C₇H₇LiO₄ (P2₁/c) was studied in r²SCAN+rVV10, where its exfoliation energy equals 8.7 meV/Å², its exfoliation energy equals 7 meV/atom, its exfoliation energy without relaxing the layer equals 11.7 meV/Å² and its layer ionisation energy equals 5.57 eV.

SbAs2 (C2/m) was studied in r²SCAN+rVV10, where its exfoliation energy equals 23.3 meV/Å², its exfoliation energy equals 116 meV/atom, its layer states at Fermi level equals 0.10 per eV per atom, its layer work function equals 4.94 eV and its layer thickness between outermost nuclei equals 3.04 Å.

RhPoBr (C2/m) was studied in r²SCAN+rVV10, where its exfoliation energy equals 20.9 meV/Å², its exfoliation energy equals 91 meV/atom, its layer ionisation energy equals 5.34 eV and its layer electron affinity equals 4.01 eV.

vanadium monotelluride (P4/nmm) was studied in r²SCAN+rVV10, where its exfoliation energy equals 21.0 meV/Å², its exfoliation energy equals 80 meV/atom and its layer ionisation energy equals 5.02 eV.

Within r²SCAN+rVV10, Nb₂RhSe₆ (C2/m) is found to have an exfoliation energy of 23.5 meV/Å², an exfoliation energy of 82 meV/atom, a layer states at Fermi level of 0.28 per eV per atom, a layer work function of 5.58 eV and a layer thickness between outermost nuclei of 3.89 Å.

GaSiTe3 (P-31m) was studied in r²SCAN+rVV10, where its exfoliation energy equals 17.5 meV/Å², its exfoliation energy equals 72 meV/atom and its exfoliation energy from a better stacking equals 17.9 meV/Å².

Cu₂TiF₈ (C2/m) was studied in r²SCAN+rVV10, where its exfoliation energy equals 24.4 meV/Å², its exfoliation energy equals 82 meV/atom, its exfoliation energy without relaxing the layer equals 29.8 meV/Å² and its layer ionisation energy equals 8.14 eV.

BaSr₂Ni (Cmcm) was studied in r²SCAN+rVV10, where its exfoliation energy equals 46.6 meV/Å², its exfoliation energy equals 258 meV/atom, its layer states at Fermi level equals 0.58 per eV per atom, its layer work function equals 2.65 eV and its layer net moment equals 0.48 μB per formula unit.

Within r²SCAN+rVV10, PtSiBi (R3̄m) is found to have an exfoliation energy of 42.6 meV/Å², an exfoliation energy of 99 meV/atom, a layer states at Fermi level of 0.30 per eV per atom, a layer work function of 4.03 eV and a layer thickness between outermost nuclei of 6.50 Å.

Within r²SCAN+rVV10, magnesium molybdate (C2/c) is found to have an exfoliation energy of 25.3 meV/Å², an exfoliation energy of 49 meV/atom, a layer ionisation energy of 8.45 eV, a layer electron affinity of 4.74 eV and a layer thickness between outermost nuclei of 4.40 Å.

Within r²SCAN+rVV10, C₁₁H₁₁NO₅Zn (P2₁) is found to have an exfoliation energy of 26.3 meV/Å², an exfoliation energy of 32 meV/atom, a layer ionisation energy of 5.35 eV and a layer electron affinity of 1.23 eV.

AuInS₂ (Ibam) was studied in r²SCAN+rVV10, where its exfoliation energy equals 23.0 meV/Å², its exfoliation energy equals 124 meV/atom, its layer ionisation energy equals 6.33 eV and its layer electron affinity equals 3.34 eV.

Within r²SCAN+rVV10, La₂PbAt₂ (P3̄m1) is found to have an exfoliation energy of 12.9 meV/Å², an exfoliation energy of 49 meV/atom and an exfoliation energy from a better stacking of 13.3 meV/Å².

Tl2NiI4Br2 (C2/m) was studied in r²SCAN+U+rVV10, where its exfoliation energy equals 18.8 meV/Å², its exfoliation energy equals 91 meV/atom and its layer ionisation energy equals 5.53 eV.

C₈H₁₂CuN₄O₆V₂ (P2₁/c) was studied in r²SCAN+rVV10, where its exfoliation energy equals 17.6 meV/Å², its exfoliation energy equals 24 meV/atom, its layer ionisation energy equals 5.31 eV and its layer electron affinity equals 3.49 eV.

Within r²SCAN+rVV10, PdB₂S₄O₁₆ (P1̄) is found to have an exfoliation energy of 15.5 meV/Å², an exfoliation energy of 37 meV/atom, a layer ionisation energy of 8.27 eV and a layer electron affinity of 5.96 eV.

tantalum disulfide (R3m) (layer: kind 1 of 2) was studied in r²SCAN+rVV10, where its exfoliation energy equals 24.3 meV/Å², its exfoliation energy equals 78 meV/atom, its layer states at Fermi level equals 0.47 per eV per atom, its layer work function equals 5.16 eV and its layer thickness between outermost nuclei equals 3.04 Å.

YTe₅ (Cmcm) was studied in r²SCAN+rVV10, where its exfoliation energy equals 16.9 meV/Å², its exfoliation energy equals 77 meV/atom, its layer states at Fermi level equals 0.26 per eV per atom, its layer work function equals 5.40 eV and its layer thickness between outermost nuclei equals 6.40 Å.

Within r²SCAN+rVV10, Mn₃GeS₇ (P1) is found to have an exfoliation energy of 16.2 meV/Å², an exfoliation energy of 59 meV/atom, a layer step in vacuum level of 0.09 eV and a layer thickness between outermost nuclei of 2.93 Å.

Ba₆Zn₂Ga (Fmmm) was studied in r²SCAN+rVV10, where its exfoliation energy equals 38.1 meV/Å², its exfoliation energy equals 215 meV/atom, its layer states at Fermi level equals 0.59 per eV per atom, its layer work function equals 2.81 eV and its layer thickness between outermost nuclei equals 3.77 Å.

Within r²SCAN+rVV10, PtRhTe₄ (P2/m) is found to have an exfoliation energy of 41.6 meV/Å², an exfoliation energy of 192 meV/atom, a layer states at Fermi level of 0.39 per eV per atom, a layer work function of 5.14 eV and a layer thickness between outermost nuclei of 2.96 Å.

GeBSe₄ (I4₁/a) was studied in r²SCAN+rVV10, where its exfoliation energy equals 18.2 meV/Å², its exfoliation energy equals 71 meV/atom, its layer states at Fermi level equals 0.45 per eV per atom, its layer work function equals 5.16 eV and its layer thickness between outermost nuclei equals 2.81 Å.

Ba₂AgZn (R3m) was studied in r²SCAN+rVV10, where its exfoliation energy equals 32.1 meV/Å², its exfoliation energy equals 152 meV/atom, its layer states at Fermi level equals 0.97 per eV per atom, its layer work function equals 2.71 eV and its layer thickness between outermost nuclei equals 4.18 Å.

Nb2VSe6 (P-1) was studied in r²SCAN+rVV10, where its exfoliation energy equals 20.8 meV/Å², its exfoliation energy equals 74 meV/atom, its exfoliation energy from a better stacking equals 22.8 meV/Å² and its layer ionisation energy equals 5.36 eV.

Within r²SCAN+rVV10, CmHAt₂ (P6₃/mmc) is found to have an exfoliation energy of 16.5 meV/Å², an exfoliation energy of 60 meV/atom and a layer ionisation energy of 5.83 eV.

LiZnCl₃ (Cmc2₁) was studied in r²SCAN+rVV10, where its exfoliation energy equals 12.6 meV/Å², its exfoliation energy equals 28 meV/atom, its layer ionisation energy equals 8.17 eV, its layer electron affinity equals 2.78 eV and its layer thickness between outermost nuclei equals 7.46 Å.

Li₂AmBr₆ (P3̄1m) was studied in r²SCAN+rVV10, where its exfoliation energy equals 11.9 meV/Å², its exfoliation energy equals 54 meV/atom and its layer ionisation energy equals 7.24 eV.

C₂₂H₂₂CoN₄O₆ (P1̄) was studied in r²SCAN+rVV10, where its exfoliation energy equals 15.7 meV/Å², its exfoliation energy equals 33 meV/atom, its layer ionisation energy equals 4.57 eV, its layer electron affinity equals 3.27 eV and its layer net moment equals 3 μB per formula unit.

Within r²SCAN+rVV10, Sb₂S₆O₂₁ (P1̄) is found to have an exfoliation energy of 22.1 meV/Å², an exfoliation energy of 24 meV/atom and a layer ionisation energy of 9.19 eV.

SrNiC (P4/nmm) was studied in r²SCAN+rVV10, where its exfoliation energy equals 82.9 meV/Å², its exfoliation energy equals 166 meV/atom, its layer states at Fermi level equals 0.69 per eV per atom, its layer work function equals 3.34 eV and its layer net moment equals 0.64 μB per formula unit.

Within r²SCAN+rVV10, Mg₂P₂Se₆ (C2/m) is found to have an exfoliation energy of 15.0 meV/Å², an exfoliation energy of 53 meV/atom, an exfoliation energy from a better stacking of 15.3 meV/Å², a layer ionisation energy of 6.25 eV and a layer electron affinity of 3.79 eV.

Cs2ThBr8 (C2/m) was studied in r²SCAN+rVV10, where its exfoliation energy equals 6.9 meV/Å², its exfoliation energy equals 56 meV/atom and its exfoliation energy from a better stacking equals 9.2 meV/Å².